First-principles data

GaAlO3 (Cm), -3% biaxial strain in the (010) plane, other dimensions held | LDA | electron effective mass: 0.33 electron masses
cubic perovskite CdCsF3 (Pm-3m), shear strain of +2.4% between the [001] and [110] directions | PBEsol | computed band gap: 3.08 eV
TaNbAsP (Imm2), -2.4% biaxial strain in the (010) plane | PBEsol | volume: 15.9 Å³ per atom
Co$_3$Ni$_2$Cu$_3$Al$_8$ (No. 25) | LDA (remark: doubtful: the smearing may have much effect on the result) | magnetic moment: 0.00 μB per atom
zinc-blende GaAs (No. 216), -4.5% uniaxial deformation along [111], cell otherwise fixed | GFN1-xTB (tight binding) | lowest optical phonon at the zone centre (negative if imaginary): 227.3 cm⁻¹
hcp Au | EAM (force field) | bulk modulus: 166 GPa; vs experimental value: Au (fcc, Fm-3m): bulk modulus = 180 GPa
TiNbCo6 (P4/mmm) | PBE | density of states within about 0.2 eV of the Fermi level: 0.987 states/eV per atom
AlI$_3$, atomically thin sheet, biaxially strained in plane by +2% | PBEsol | ionization energy: 6.35 eV
Mg$_3$As$_2$ (No. 224) | PBEsol (remark: doubtful) | mean electronic relative permittivity: 10.14 | long-wavelength refractive index (mean over directions): 3.184
Cr$_3$AlN (No. 221) | PBE | volume: 11.2 Å³ per atom
GeSSe, atomically thin sheet | BLYP+SOC (remark: doubtful) | work function: 5.19 eV
SrBaZr2O6 (P4/mmm) | PBEsol | formation energy: -3.39 eV per atom
PtNi7Si8 (Cm), +3% uniaxial strain along [010] | r2SCAN+rVV10 (remark: doubtful) | energy relative to the unstrained cell: 3.672 meV/atom
Mo3ReS4Se4 (P-6m2), +1% biaxial strain in the (0001) plane | PBE+D3(BJ) | magnetic moment: 0.04 μB per atom
Ag2CdSn (P3m1), +3% biaxial strain in the (10-10) plane, other dimensions held | PBE (remark: doubtful) | energy relative to the unstrained cell: 11.25 meV/atom
InGaSe$_3$ (No. 155), using the InGaS$_3$ cell parameters | PBE | mean distance to the nearest neighbour: 2.505 Å | mean distance from the Se site to its 4 nearest neighbours: 2.580 Å